Relaxed structures from a DFT study of gaseous V(OH)(OEt)3; name: triethoxo(hydroxo)vanadium

They can include metastable forms and fragments. An ion may have rearranged or come apart. Learned potentials proposed many of the starting structures.

The neutral form of V(OH)(OEt)3 (6 C, 16 H, 4 O and 1 V atoms, doublet), relaxed in ωB97X-D3(BJ):
27
pbc="F F F"
V -0.721 -0.111 0.066
O -2.12 -1.213 -0.167
H -1.946 -2.154 -0.033
C 0.66 1.027 -3.616
C -0.054 0.065 -2.682
O -0.325 0.708 -1.441
H 0.856 0.545 -4.587
H 1.622 1.346 -3.185
H 0.046 1.924 -3.788
H -1.011 -0.27 -3.121
H 0.564 -0.835 -2.508
C 2.781 -0.486 -0.297
C 1.894 -0.787 0.902
O 0.6 -1.222 0.507
H 2.365 0.342 -0.892
H 2.867 -1.372 -0.945
H 3.791 -0.198 0.034
H 2.338 -1.59 1.516
H 1.808 0.108 1.547
C -2.763 0.446 2.981
C -1.264 0.569 2.762
O -0.975 0.974 1.428
H -3.259 1.409 2.79
H -2.976 0.142 4.019
H -3.191 -0.305 2.299
H -0.83 1.328 3.435
H -0.758 -0.391 2.978

The cation of V(OH)(OEt)3 (6 C, 16 H, 4 O and 1 V atoms, charge +1, singlet), relaxed in ωB97X-D3(BJ):
27
pbc="F F F"
V -0.053 -0.672 -1.166
O 0.12 -1.853 -2.416
H -0.53 -2.147 -3.071
C 1.862 1.155 1.267
C 2.142 1.013 -0.214
O 1.496 -0.173 -0.735
H 0.785 1.289 1.459
H 2.221 0.275 1.822
H 2.388 2.041 1.654
H 1.77 1.87 -0.797
H 3.213 0.878 -0.425
C -1.682 2.752 -0.677
C -2.129 1.427 -1.255
O -0.974 0.644 -1.65
H -1.086 2.608 0.237
H -1.092 3.323 -1.409
H -2.57 3.347 -0.414
H -2.728 1.552 -2.169
H -2.695 0.82 -0.531
C 0.524 -3.042 1.282
C -0.612 -2.05 1.42
O -0.815 -1.334 0.178
H 1.474 -2.532 1.061
H 0.642 -3.588 2.23
H 0.314 -3.774 0.488
H -0.415 -1.289 2.191
H -1.572 -2.54 1.639

The anion of V(OH)(OEt)3 (6 C, 16 H, 4 O and 1 V atoms, charge -1, triplet), relaxed in ωB97X-D3(BJ):
27
pbc="F F F"
V -0.634 -0.636 -0.582
O -2.456 -1.16 -0.563
H -2.684 -1.922 -1.105
C 0.44 2.613 -1.77
C -0.456 1.546 -2.401
O -0.005 0.255 -2.124
H 0.081 3.632 -2.001
H 1.472 2.51 -2.147
H 0.456 2.476 -0.677
H -1.498 1.702 -2.038
H -0.494 1.703 -3.503
C 2.467 -1.634 0.678
C 1.79 -2.173 -0.585
O 0.4 -2.215 -0.469
H 2.204 -2.258 1.548
H 2.122 -0.607 0.884
H 3.567 -1.623 0.572
H 2.099 -1.547 -1.451
H 2.174 -3.197 -0.787
C -2.118 0.447 2.521
C -0.659 0.17 2.157
O -0.362 0.565 0.851
H -2.334 1.525 2.429
H -2.343 0.131 3.557
H -2.781 -0.096 1.828
H 0.006 0.707 2.87
H -0.453 -0.914 2.308

The neutral form of V(OH)(OEt)2 (4 C, 11 H, 3 O and 1 V atoms, triplet), relaxed in ωB97X-D3(BJ):
19
pbc="F F F"
V 0.726 -0.775 1.376
O 2.027 -1.894 1.968
H 2.813 -2.188 1.499
C -0.318 2.439 -0.183
C 0.707 2.297 0.932
O 1.027 0.95 1.172
H -0.574 3.498 -0.344
H 0.079 2.034 -1.128
H -1.241 1.892 0.067
H 0.322 2.741 1.868
H 1.636 2.837 0.674
C -0.491 -1.51 -1.61
C -1.332 -1.963 -0.424
O -0.763 -1.586 0.806
H 0.516 -1.958 -1.567
H -0.382 -0.413 -1.613
H -0.956 -1.811 -2.562
H -1.449 -3.062 -0.439
H -2.347 -1.528 -0.493

The cation of V(OH)(OEt)2 (4 C, 11 H, 3 O and 1 V atoms, charge +1, doublet), relaxed in ωB97X-D3(BJ):
19
pbc="F F F"
V 0.26 -0.215 1.174
O 0.432 -1.27 2.51
H 0.73 -1.496 3.401
C 0.643 2.821 -0.721
C 1.117 2.683 0.709
O 0.823 1.364 1.226
H 0.879 3.833 -1.082
H 1.15 2.099 -1.38
H -0.446 2.679 -0.796
H 0.617 3.385 1.392
H 2.205 2.806 0.811
C -1.133 -3.071 -0.646
C -1.009 -1.677 -1.219
O -0.421 -0.775 -0.253
H -1.782 -3.081 0.243
H -0.147 -3.483 -0.381
H -1.584 -3.731 -1.403
H -1.982 -1.236 -1.481
H -0.354 -1.635 -2.102

The anion of V(OH)(OEt)2 (4 C, 11 H, 3 O and 1 V atoms, charge -1, quartet), relaxed in ωB97X-D3(BJ):
19
pbc="F F F"
V 0.733 -0.677 1.459
O 2.467 -1.485 1.289
H 2.965 -1.374 0.473
C -0.416 2.172 -0.014
C 0.528 2.292 1.188
O 0.545 1.159 1.981
H -0.449 3.108 -0.603
H -0.091 1.353 -0.678
H -1.436 1.932 0.329
H 0.212 3.177 1.788
H 1.547 2.542 0.805
C -0.311 -1.927 -1.562
C -1.353 -1.62 -0.479
O -0.821 -1.586 0.797
H 0.193 -2.882 -1.342
H 0.464 -1.141 -1.58
H -0.772 -1.989 -2.566
H -2.153 -2.396 -0.543
H -1.853 -0.658 -0.742
